Formula	Symmetry	System	Method	Remark	Result
C on S's site in free-standing monolayer GeS (puckered)	-	-	rev-vdW-DF2	such values missed their lab check	(0/1-) defect level above the top of the valence band 1.07 eV; (0/1-) defect level below the bottom of the conduction band 0.58 eV; absolute (0/-1) transition level (vacuum level = 0) -4.08 eV; (1-/2-) defect level above the top of the valence band 1.89 eV; (1-/2-) defect level below the bottom of the conduction band -0.23 eV; absolute (-1/-2) transition level (vacuum level = 0) -3.27 eV
gas-phase reaction VEt4 + H2O → VEt3(OH) + C2H6	-	-	CCSD(T)//PBE0-D3(BJ)	not checked against measurements	reaction enthalpy at 298 K -156.0 kJ/mol
4H-SiC	P6$_3$mc	substitutional P on the Si site neighboring substitutional O on the C site, 4H polytype, charge +2, spin 1/2, on the hexagonal site of C and the quasi-cubic site of Si, about Cs symmetry, nucleus: Si with 4 C at 1.86 to 1.91 Å, 2.9 Å from the atom with the most spin, mean of 2 alike	HSE06 hybrid DFT	the isotropic part lacks core polarization	weakest principal silicon-29 hyperfine coupling -34.5 MHz; ²⁹Si principal hyperfine coupling constant (intermediate in magnitude) -35.3 MHz; ²⁹Si principal hyperfine coupling constant of largest magnitude -47.5 MHz
initially bare Pt(110), after adsorbing 9.2 Cl per nm²	-	0.87 nm² cell	r2SCAN+rVV10	from a provisional projection; its electronic state is in doubt; r2SCAN+rVV10's magnetism here may be an artefact	mean ICOHP per Cl–Pt bond, added Cl with 2 Pt neighbours -1.96 eV; ICOBI bond index of the Cl–Pt bonds, averaged over added Cl with Pt coordination number 2 0.31
gas-phase reaction CH3CH2SH + cyclo[OSiH2OSiH2] → CH3CH2SSiH2OSiH2OH	-	second reactant: a molecular model of a siloxane ring of two Si; surface modeled: silica	transition-state theory with Eckart tunneling on ωB97M-V//ωB97X-D3(BJ)	not checked against measurements	log10 of the high-pressure-limit rate constant (cm³ molecule⁻¹ s⁻¹) at 100 °C -26.1; log10 of the high-pressure-limit rate constant (cm³ molecule⁻¹ s⁻¹) at 200 °C -23.7; log10 of the high-pressure-limit rate constant (cm³ molecule⁻¹ s⁻¹) at 300 °C -22.1; log10 of the high-pressure-limit rate constant (cm³ molecule⁻¹ s⁻¹) at 400 °C -20.9
Sc-doped layered hexagonal AlN (20.8% of cation sites, layers held flat)	-	stress-free, one quasi-random Al38Sc10N48 cell	r2SCAN+rVV10	-	average volume per cation 20.90 Å3; lattice parameter ratio c/a 1.255
am-In$_2$O$_3$	-	O atom (bonded to 4 In; 2.94 Å from the defect) at interstitial H (charge -1; as H on metal; nearest metals In at 1.9 Å, In at 1.9 Å, In at 2.7 Å, In at 2.7 Å and In at 3.4 Å)	r2SCAN meta-GGA	not checked against measurements; a learned potential made the glass; usually not the lowest form at this charge; includes a lasting rearrangement of the glass; without the cell's charged background, about 0.2 eV higher per unit of positive charge; with the core hole its sign may differ	O 1s binding energy shift in the initial-state approximation, relative to the O mean in the pristine film 0.43 eV; defect-induced initial-state shift in the O 1s binding energy of the same atom 0.07 eV
vacuum-separated HfO$_2$ (011) slab containing 8 cation planes and constructed from the non-centrosymmetric orthorhombic structure (space group Pca2_1)	-	polar axis c, with 2 × (F⁻ added on the positive face and O replaced by F on the negative face) per 37 Å² cell	r2SCAN+rVV10	not checked against measurements; it may have no barrier to the lower form; only metastable; the k-mesh can miss a band edge	bulk-referenced electron affinity (positive polarization face) 1.29 eV; EA (bulk band edge, negative polar face) 0.93 eV
prereaction complex for the ligand exchange RhF$_6$(g) + SiH$_2$Cl$_2$(g) → RhHF$_5$(g) + SiHCl$_2$F(g)	-	quartet	ωB97X-D3(BJ)	-	length of the Rh–F bond that is cleaved in the reaction 2.02 Å; Mayer bond order (MBO) of the Rh–F bond cleaved during the reaction 0.38; length of the Si–H bond that is cleaved in the reaction 1.46 Å; Mayer bond order (MBO) of the Si–H bond cleaved during the reaction 0.95; Rh–H distance (bond formed in the reaction) 3.39 Å; rhodium-hydrogen bond order from Mayer analysis for the bond that the reaction forms 0.00
gas-phase reaction SF5 → SF4 + F	-	-	a collision-limit estimate on PBE0-D3(BJ)	not checked against measurements	log10(k∞,max/s⁻¹) at 200 °C -1.8; log10(k∞,max/s⁻¹) at 300 °C 1.6; log10(k∞,max/s⁻¹) at 400 °C 3.9
α-quartz SiO$_2$	-	substitutional Sn on the Si site neighboring substitutional C on the O site, charge -1, C1 symmetry, local vibrational mode: the only one, mainly a stretch of Si-C, in a phonon gap	r2SCAN meta-GGA	its lab check passed, but had no case like this	harmonic frequency ω 951 1/cm; harmonic frequency with ¹³C substituted for ¹²C at the defect C atom 926 1/cm; harmonic wavenumber for ²⁸Si → ³⁰Si substitution at a site 1.78 Å from the C atom of the defect 944 1/cm
AgNbO$_3$ (defect pyrochlore)	-	stress-free	HSE06 on r2SCAN+rVV10 geometries	not checked against measurements; functionals give different forms of the defect-pyrochlore cell; the defect-pyrochlore cell's phonons weren't tested	total energy with respect to the perovskite phase 127.8 meV per formula unit
(10$\bar{1}$0) surface of AlN with one NH$_2$ group bonded to each outermost aluminum and one hydrogen atom to each outermost nitrogen	-	band of the bend of NH bonded to three Al (the lower in wavenumber of 2 such; one mode per cell) at the reacting site after the step N-H* + MoO2Cl2 → N-MoO2Cl* + HCl, 0.9 nm² cell	DFT (PBEsol)	not checked against measurements; the product may have lower forms	integrated IR absorption intensity per cell, polarised along the surface normal 21 km/mol
gas-phase reaction AlEt3(CO) → AlEt3 + CO	-	-	a collision-limit estimate on CCSD(T)//PBE0-D3(BJ)	not checked against measurements; at the collision or kT/h limit	log10(k∞,max/s⁻¹) at 200 °C 13.0
CsCl-type MgRh	-	-	TASK	not checked against measurements	ballistic conductance per unit area across the (001) plane 0.951 ×10¹⁵ S/m²; ballistic conductance per unit area across the (110) plane 0.969 ×10¹⁵ S/m²; ballistic conductance per unit area across the (111) plane 1.01 ×10¹⁵ S/m²; average Sharvin conductance per unit area over all plane orientations 0.972 ×10¹⁵ S/m²
gaseous RhHCl2	-	name: dichlorohydridorhodium	r2SCAN-D4//ωB97X-D3(BJ)	a ground state's spin is unsure	singlet–triplet electronic energy gap (E$_S$ − E$_T$) 0.27 eV
a-Si$_3$N$_4$ surface bearing 4.3 NH$_2$ groups and 4.3 NH groups per nm²	-	reaction N-H* + HfCl4 → N-HfCl3* + HCl at a full inhibitor layer of acetic acid (bound by AcOH + NH2* → C2H3O2* + NH3; 4.3 per nm²), less one molecule per cell,, 1.16 nm² cell, gas at 10 Pa	transition-state theory on ωB97M-V//r2SCAN+rVV10	not checked against measurements; its edge-sharing tetrahedra may be unusually reactive; one patch of a glass that a learned potential made; the slab has a lower form; with estimated vibrations	Arrhenius activation energy of the surface reaction starting from the adsorbed state at 250 °C 1.63 eV; log10 of the surface reaction rate constant relative to the adsorbed state, k in s⁻¹, T = 250 °C -2.6; lg(k$_{rev}$/s⁻¹), T = 250 °C 12.2; log10 of the reactive uptake coefficient at 250 °C 0.0
amorphous Ga-Zn-O with Ga:Zn = 1:2	-	Zn atom (neighbours O at 1.95, 1.97, 1.97 and 1.98 Å; nearest metal Zn at 2.85 Å; 3.56 Å from the defect) at interstitial H (charge 0; as H on metal; nearest metals Zn at 1.7 Å, Zn at 1.9 Å, Ga at 2.9 Å, Zn at 3.6 Å and Ga at 3.7 Å)	r2SCAN meta-GGA	a learned potential made the glass; the structure isn't a minimum in HSE06; this form is never the stable one in HSE06	s contribution to the local spin moment in the PAW sphere -0.001 electrons; p-orbital spin population in the atom's PAW sphere -0.001 electrons; local d spin magnetization in the PAW sphere 0.003 electrons
zinc-blende GaAs	-	substitutional C on the Ga site, charge +1, no free-carrier scattering, 1e20 defects/cm³	r2SCAN + T-matrix and Boltzmann transport	this method missed its lab check on dopants that give free carriers; the defect's scattering is probably a little low	phonon thermal conductivity at 300 K with mean free paths limited to 20 nm by boundary scattering 5.65 W/mK; phonon thermal conductivity at 300 K with mean free paths limited to 100 nm by boundary scattering 11.4 W/mK; phonon thermal conductivity at 300 K with mean free paths limited to 1000 nm by boundary scattering 20.8 W/mK
pseudomorphic Ni/Ag(100)	-	-	RPBE	the same calculation in r2SCAN+rVV10 missed its lab check on wetting	film growth energy per atom for ML 1 with unstrained bulk metal as the reference (negative sign = wetting) 1.22 eV; energy per atom to add ML 2, referenced to strain-free bulk metal -0.11 eV; energy per atom to add ML 3, referenced to strain-free bulk metal 0.14 eV; Δγ = (E$_{ML}$/sub − E$_{sub}$ − N E$_{bulk}$)/A 2.21 J/m^2; energy released per atom on forming the first monolayer from free gas-phase atoms (positive if exothermic) 2.91 eV; subsurface burial energy of the first monolayer, per atom (negative if burial is favored) -0.65 eV
prereaction complex for the ligand exchange Al(C$_2$H$_5$)$_3$(g) + SiH$_2$Cl$_2$(g) → Al(C$_2$H$_5$)$_2$Cl(g) + SiH$_2$ClCH$_2$CH$_3$(g)	-	singlet	PBE0-D3(BJ)//ωB97X-D3(BJ)	not checked against measurements	enthalpy change from the free reactants at 298 K -27.3 kJ/mol
w-AlN(0001) parallel-plate capacitor (NbN(110) plates, shorted, V = 0)	-	8 cation planes thick, rock-salt NbN strained to fit the film, abrupt single-domain model	PBEsol on r2SCAN+rVV10 geometries	not checked against measurements	electric field across the film thickness (negative when opposing the polarisation) -3.7 MV/cm
cubic BAs	F-43m	interstitial H, in the lowest form on its migration path	r2SCAN meta-GGA	not checked against measurements	trace of the relaxation volume tensor for q = +1, E$_F$ at the VBM 8.3 Å3; V$_{rel}$ (q = +1, E$_F$ = CBM) 7.2 Å3
Ni$_2$B	I4/mcm	-	PBEsol + Boltzmann transport	the same calculation in r2SCAN missed its lab check	phonon-limited electrical resistivity along a at 295 K 9.43 uOhm cm; ρ$_{ph}$ along the c axis at 295 K 5.98 uOhm cm; orientationally averaged phonon-limited resistivity at 295 K 7.91 uOhm cm